Calculated properties

rev-vdW-DF2//r²SCAN+rVV10 run on hydroxylated monoclinic ZrO2(-111), with 4.5 bridging OH per nm², reaction Ru(tmm)(CO)3 → Ru(tmm)(CO)2* + CO (Ru(tmm)(CO)3 = tricarbonyl(trimethylenemethane)ruthenium), 1.33 nm² cell (remark: not checked against measurements) finished: reaction energy from the separated reactants to the adsorbed products = 0.61 eV, energy of the separated products relative to the separated reactants = 0.65 eV, by-product desorption energy = 0.05 eV
r²SCAN+rVV10 run on SiOₓ (amorphous, x = 1.5, cell formula Si₄₄O₆₆), reaction Si-O + H2O → Si-OH + H-O of one molecule with one Si-O bond, pre-reaction complex at a representative 1.64 Å Si–O bond, attacked Si coordinated by 4 O, leaving O by 2 Si at 124° to that bond (remark: the glass is a bond-switching model) finished: partial charge of the attacked silicon from Bader analysis = 3.25 e, net atomic charge of the leaving O from Bader analysis = -1.64 e, Bader charge on the O atom of the molecule = -1.28 e, transferred-H Bader charge = 0.63 e
HSE06 on r²SCAN geometries run on amorphous Ga₂O₃ (a-Ga₂O₃), O atom (neighbours Ga at 1.89 Å (which has 4 O), Ga at 1.89 Å (4 O), Ga at 1.90 Å (3 O); 2.52 Å from the defect) at an O vacancy holding one H (charge 0; as H on metal; the missing O was bonded to 3 Ga; nearest metals Ga at 1.7 Å, Ga at 1.9 Å, Ga at 2.5 Å, Ga at 3.3 Å and Ga at 3.3 Å) (remark: a learned potential made the glass; this form is never the stable one in HSE06) finished: l = 0 component of the spin population in the atom's PAW augmentation sphere = 0.007 electrons, spin-up minus spin-down p occupancy of the atom's PAW sphere = 0.043 electrons
r2SCAN meta-GGA run on an extra Ni atom in hydrogenated amorphous silicon nitride (SiN:H) with 20% H, charge 0, mean over cells (remark: the glass is a bond-switching model) finished: Bader charge of Ni at the transition state of migration = 0.06 e, net spin moment at the transition state of migration = 0 μB, minimum Ni–neighbour separation at the saddle point of the migration path = 1.70 Å, host strain energy at the saddle point of the hop = 1.22 eV
r²SCAN+rVV10//rev-vdW-DF2 run on solid Y(iPr-guan)3, molecular crystal, space group P-1, 2 formula units per primitive cell (remark: the same calculation in rev-vdW-DF2 missed its lab check on differences between like compounds) finished: electronic sublimation energy (no vibrational corrections) = 159.4 kJ/mol, molar enthalpy of sublimation at T = 298 K = 155.9 kJ/mol
r²SCAN+rVV10 with PBEsol's Born charges and ε∞ run on rutile TiO2 with 2 Al for Ti and 1 O vacancy in 8 formula units, lowest arrangement found, (001) film at 0% biaxial strain, space group Cm, the ideal rutile cell's axes a ≤ b, single domain at 0 K and fixed strain (remark: this method missed its lab check; undoped rutile TiO2 comes out much too soft) finished: out-of-plane εr between E = −1 and +1 MV/cm = 66.1, out-of-plane induced polarization at 1 MV/cm (stiffer sense) = 5.52 μC cm⁻², volumetric energy storage density (ESD) at 1 MV/cm across the film thickness in the stiffer bias polarity = 2.66 J/cm³
RPBE//rev-vdW-DF2 run on reaction Sc(acac)* + H* → Sc* + Hacac* on Al/Sc-terminated Al3Sc(111), Hacac: acetylacetone (enol), acac: acetylacetonate (remark: the saddle is only one stage's, and another may be higher; the barrier may be too low, as DFT didn't follow the whole path; DFT didn't follow the whole path) finished: activation energy relative to the separately adsorbed reactants = 3.66 eV
DD-RSH-CAM run on tetragonal O₃PbTi, W_Pb defect (remark: this charge state isn't settled) finished: nearest-neighbor W-O distance (charge state +4) = 1.92 Å, off-center displacement of W (charge state +4) = 0.49 Å, nearest-neighbor W-O distance (charge state +3) = 2.04 Å, off-center displacement of W (charge state +3) = 0.24 Å, nearest-neighbor W-O distance (charge state +2) = 1.96 Å, off-center displacement of W (charge state +2) = 0.54 Å
r²SCAN-D4//ωB97X-D3(BJ) run on gas-phase dissociative electron attachment e⁻ + Ir(hfac)(cod) → Ir(cod)⁻ + hfac, cod: 1,5-cyclooctadiene, hfac: hexafluoroacetylacetonato (remark: not checked against measurements) finished: Eth (thermochemical, 0 K) = 4.93 eV
r²SCAN+rVV10 run on clean Cu(111) surface after uptake of 27.3 F atoms/nm², 0.66 nm² supercell (remark: a rebuilt layer, which a real surface needn't reach; this method missed its lab check on level shifts) finished: E_vac − EF = 5.67 eV, work function change relative to the unmodified surface = 0.73 eV
DFT-LDA run on tin-doped ZrO₂, monoclinic P21/c polymorph, 18.8% cation-site doping, cell and ions relaxed to zero stress, single Zr₂₆Sn₆O₆₄ SQS cell (remark: not checked against measurements) finished: shortest lattice parameter of the pseudocubic cell = 5.089 Å, middle pseudocubic lattice parameter = 5.152 Å, pseudocubic long-axis length = 5.271 Å
r²SCAN+rVV10 run on bare (110) face of tungsten, reaction Mo(C6H6)2 → C12H11Mo* + H* (by C-H scission) at a full inhibitor layer of acetylacetone (enol) (bound by Hacac → C5H7O2* + ½ H2; 2.7 per nm²), surface cell area 1.48 nm² (remark: not checked against measurements; a structure isn't fully relaxed; the top may be a constrained point on the way into the layer) finished: transition-state energy referenced to the reactants at infinite separation = 2.71 eV, shift of the transition-state energy by the inhibitor, inhibited less uninhibited surface, each at its best site = 6.55 eV
HSE06 on r²SCAN geometries run on InGaZnO₄ quenched into the amorphous state at 3 K ps⁻¹, O atom (bonded to 1 In, 2 Ga and 1 Zn; 2.79 Å from the defect) at an O vacancy holding one H (charge +1; as H on metal; the missing O was bonded to 1 In, 1 Ga and 2 Zn; nearest metals Ga at 1.9 Å, Zn at 2.1 Å, Zn at 2.5 Å, In at 2.6 Å and Ga at 3.5 Å) (remark: such values missed their lab check; a learned potential made the glass) finished: oxygen-17 quadrupolar coupling C_Q = -3.80 MHz
vdW-DF2 run on Hf(MeCp)2Me(OMe) adsorbed on TiN(111), with a full layer of O in the places of the next N, molecular adsorption, coverage 0.68 nm⁻² (remark: an idealized termination; a bond of the surface opens) finished: shortest adsorbate–surface O–Ti distance = 1.99 Å
scalar-relativistic CCSD(T) run on an isolated pair of neutral V and Br atoms, lowest electronic state found, spin-unrestricted (remark: less sure, as one determinant describes the pair poorly; unlike r2SCAN's) finished: net number of unpaired spins at a separation of 1.6 Å = 2
r²SCAN+rVV10 with HSE06 band edges run on cristobalite-like GeSe₂ (I4̄2d, #122), Clᵢ defect (remark: a lower state may be missing) finished: (-/+) transition level above the valence band = 1.40 eV, (-/+) transition level below the conduction band = 0.98 eV